Calculated properties

Compound	Space group	Case	Method	Remark	Result
NaAgAl2S4	I-4, No. 82	+2% isotropic strain within the (001) plane	HISS	-	lowest zone-centre optic mode frequency (negative when imaginary) 63.89 1/cm
Pb2Zn2SeSTe2	Pm, No. 6	-	PBEsol	-	lowest zone-centre optic mode frequency (negative when imaginary) 31.79 1/cm
Zn2GeSiN4	I-42m, No. 121	-	PBEsol	-	lowest zone-centre optic mode frequency (negative when imaginary) 180.4 1/cm; mean phonon thermal conductivity κph at a temperature of 300 K 56.65 W/(m K); lattice thermal conductivity perpendicular to the c axis at 300 K 58.54 W/(m K); c-axis κ_lat at 300 K 52.86 W/(m K); average lattice thermal conductivity of the isotopically pure crystal at 300 K 63.73 W/(m K)
Ga5N3As2	R3m, No. 160	-1% isotropic strain within the (10-10) plane	r2SCAN	-	lowest zone-centre optic mode frequency (negative when imaginary) 48.28 1/cm
Ta4FeCo	I422, No. 97	[110], [001] shear strain component = +1.5%	r2SCAN	-	lowest zone-centre optic mode frequency (negative when imaginary) 86.77 1/cm
Rb2KAu3Bi2	R-3m, No. 166	P = 3 GPa	MACE-MPA-0 (machine-learned potential)	-	lowest zone-centre optic mode frequency (negative when imaginary) 25.43 1/cm
C6N4	P21/c, No. 14	-	r²SCAN+D3(BJ)	-	lowest zone-centre optic mode frequency (negative when imaginary) 40.76 1/cm
CaMgTl2I6	Pm, No. 6	-	r²SCAN+rVV10	-	lowest zone-centre optic mode frequency (negative when imaginary) 23.73 1/cm
TaCrN	P4/nmm, No. 129	lattice fixed to that of ZrCrN	HISS	-	lowest zone-centre optic mode frequency (negative when imaginary) 98.36 1/cm
CrB4	Immm, No. 71	under biaxial strain of +1.6% in the (001) plane, other dimensions fixed	HSE06	-	lowest zone-centre optic mode frequency (negative when imaginary) 337.9 1/cm
Al2GeSe	I-42d, No. 122	-	PBEsol	-	lowest zone-centre optic mode frequency (negative when imaginary) 79.03 1/cm
MgVFe4	F-43m, No. 216	-	PBEsol	doubtful	lowest zone-centre optic mode frequency (negative when imaginary) 166.9 1/cm